Computed values

At the transition-state theory on HSE06-D3(BJ)//r2SCAN+rVV10 level, the reaction Hf(NMe2)4 → HfC8H24N4(H)* (in which the surface's O-H bond parts, with what it took from the surface in brackets; Hf(NMe2)4 = tetrakis(dimethylamido)hafnium) at a full inhibitor layer of FC6H4NH2 (bound by FC6H4NH2 + OH* → C6H5NF* + H2O; 3.3 per nm²), less one molecule per cell, on amorphous HfO2 with 6.7 OH per nm² (1.19 nm² cell, gas at 10 Pa) (remark: not checked against measurements; from a constrained structure, not a true saddle; one patch of a glass that a learned potential made; the product can fall back, so it assumes a further step that takes 1 s; with estimated vibrations) shows a log10 of the net rate per site in s⁻¹, ignoring competing reactions (150 °C) of -6.1, a log10 of the net rate per site in s⁻¹, ignoring competing reactions (250 °C) of -8.9 and a log10 of the net rate per site in s⁻¹, ignoring competing reactions (350 °C) of -10.8. At the transition-state theory on optB88-vdW//r2SCAN+rVV10 level, the reaction [C4H12NSi]* + RuCpEt(CO)2 → [C4H12NSi]Ru(C5H5)Et(CO)* + CO (RuCpEt(CO)2 = dicarbonyl(cyclopentadienyl)(ethyl)ruthenium) at a full inhibitor layer of bis(dimethylamino)dimethylsilane (bound by SiMe2(NMe2)2 + H* → SiC4H12N* + C2H7N; 2.1 per nm²) on amorphous SiO₂ with 4.1 OH/nm² (1.45 nm² cell, gas at 10 Pa) (remark: not checked against measurements; from a constrained structure, not a true saddle; one patch of a glass that a learned potential made; the slab has a lower form; with estimated vibrations) shows a log10 of the net rate per site in s⁻¹, ignoring competing reactions (150 °C) of -20.3, a log10 of the net rate per site in s⁻¹, ignoring competing reactions (250 °C) of -16.7 and a log10 of the net rate per site in s⁻¹, ignoring competing reactions (350 °C) of -14.2. At the transition-state theory on optB88-vdW//r2SCAN+rVV10 level, the reaction [CH3O3S]* + Hf(NMe2)4 → NMe2* + [CH3O3S]Hf(NMe2)3* (Hf(NMe2)4 = tetrakis(dimethylamido)hafnium) at a full inhibitor layer of methanesulfonic acid (bound by MeSO3H → CH3SO3* + ½ H2; 5.4 per nm²) on clean Cu(111) surface (1.48 nm² cell, gas at 10 Pa) (remark: not checked against measurements; a lower path may exist; a surface atom is drawn up, over an unknown barrier; an inhibitor lifts off the surface, over an unknown barrier; from a constrained structure, not a true saddle; includes a rearrangement of the surface; other bonds change too; the product can fall back, so it assumes a further step that takes 1 s; the reference layer relaxed to a lower form; the top may be a constrained point on the way into the layer; with estimated vibrations) shows a log10 of the net rate per site in s⁻¹, ignoring competing reactions (150 °C) of -5.2. At the transition-state theory on r2SCAN+rVV10 level, the reaction Ru(cymene)* + H2 → Ru(H2)* + cymene on amorphous MoO3 with 4.1 OH per nm² (a model of molybdenum's native oxide), carrying the product of Ru(cymene)(chd) → Ru(cymene)* + chd (1.46 nm² cell, gas at 10 Pa) (remark: not checked against measurements; a lower path may exist; a structure isn't fully relaxed; from a constrained structure, not a true saddle; includes a rearrangement of the surface; its electronic state is in doubt; one patch of a glass that a learned potential made; the precursor's own reaction is doubtful; with estimated vibrations) shows a log10 of the net rate per site in s⁻¹, ignoring competing reactions (150 °C) of -8.6, a log10 of the net rate per site in s⁻¹, ignoring competing reactions (250 °C) of -6.1, a log10 of the net rate per site in s⁻¹, ignoring competing reactions (350 °C) of -4.5 and a log10 of the net rate per site in s⁻¹, ignoring competing reactions (450 °C) of -3.3. According to transition-state theory on rev-vdW-DF2//r2SCAN+rVV10, the reaction MoCl5 → MoCl4* + Cl* at a full inhibitor layer of butanal (bound by butanal → C4H7O* + ½ H2; 4.0 per nm²), less one molecule per cell, on clean W(110) surface (1.48 nm² cell, gas at 10 Pa) (remark: not checked against measurements; other bonds change too; the inhibitors move aside, over an unknown barrier; the product can fall back, so it assumes a further step that takes 1 s; with estimated vibrations) has a log10 of the net rate per site in s⁻¹, ignoring competing reactions (250 °C) of -7.6, a log10 of the net rate per site in s⁻¹, ignoring competing reactions (400 °C) of -5.7 and a log10 of the net rate per site in s⁻¹, ignoring competing reactions (550 °C) of -4.5. According to transition-state theory on optB88-vdW//r2SCAN+rVV10, the reaction AlH3(NMe3) → AlH3* + NMe3* (AlH3(NMe3) = trihydrido(trimethylamine)aluminium) at a full inhibitor layer of aniline (bound by aniline → C6H6N* + ½ H2; 4.5 per nm²) on bare TiN(100) slab (1.78 nm² cell, gas at 10 Pa) (remark: not checked against measurements; a by-product's leaving isn't counted; a higher saddle may lie on the way; from a constrained structure, not a true saddle; its electronic state is in doubt; other bonds change too; the inhibitors move aside, over an unknown barrier; the product can fall back, so it assumes a further step that takes 1 s; with estimated vibrations) has a log10 of the net rate per site in s⁻¹, ignoring competing reactions (150 °C) of -26.8, a log10 of the net rate per site in s⁻¹, ignoring competing reactions (250 °C) of -21.7 and a log10 of the net rate per site in s⁻¹, ignoring competing reactions (350 °C) of -19.1. According to transition-state theory on r2SCAN+rVV10, the reaction RuO4 → RuO3* + O* at a full inhibitor layer of 1-hexyne (bound by BuCCH → C6H9* + ½ H2; 6.3 per nm²) on clean Ru(0001) surface (1.57 nm² cell, gas at 10 Pa) (remark: not checked against measurements; a higher saddle may lie on the way; from a constrained structure, not a true saddle; other bonds change too; the adsorbed precursor is ionized, so this holds only at about one per cell; the top may be a constrained point on the way into the layer; the top of the way in, as none of the reaction's own was located; with estimated vibrations) has a log10 of the net rate per site in s⁻¹, ignoring competing reactions (150 °C) of -23.5, a log10 of the net rate per site in s⁻¹, ignoring competing reactions (250 °C) of -18.9 and a log10 of the net rate per site in s⁻¹, ignoring competing reactions (350 °C) of -15.7.